## Mo2C (Pbcn), Ca migration by the vacancy mechanism, on Mo's site, paired with a vacancy of Mo, axes a < c < b
DFT-r2SCAN results
Bader charge of Ca (in the lowest state): 1.30 e
magnetic moment of Ca (in the lowest state): 0 μB
relaxation volume (in the lowest state): -0.5 Å³
shortest Ca-C distance (in the lowest state): 2.56 Å
shortest Ca-Mo distance (in the lowest state): 2.76 Å

## WSi2 (I4/mmm), Ca migration by the vacancy mechanism, on Si's site, paired with a vacancy of Si
DFT-r2SCAN results
Bader charge of Ca (at the transition state): 1.08 e
magnetic moment of Ca (at the transition state): 0 μB
relaxation volume (at the transition state): 10.7 Å³
shortest Ca-W distance (at the transition state): 2.59 Å
shortest Ca-Si distance (at the transition state): 2.66 Å

## ZrN (Fm-3m), Ca on Zr's site
DFT-r2SCAN results
Bader charge of Ca: 1.34 e
magnetic moment of Ca: 0 μB
relaxation volume: 2.9 Å³
shortest Ca-N distance: 2.36 Å

## one Ca atom on free-standing monolayer 1T-PtS2 with two S vacancies, one in each face and as close as they can be, where it lands
r2SCAN+rVV10 results
Bader charge of Ca: 1.51 e
Hirshfeld moment of Ca: 0.00 μB
net spin moment: 0.0 μB
shortest Ca-S distance: 2.66 Å
shortest Ca-Pt distance: 2.72 Å